* CF₂ on NH₂/H-terminated Si(100)-(2×1), one of each per dimer, with the NH₂ groups all on one side of the dimer row, not dissociated, surface concentration 0.85E14 cm-2: r2SCAN+rVV10 (remark: at best metastable, as a reacted form is lower in r2SCAN+rVV10) vacuum-level change caused by the adsorbate 0.06 eV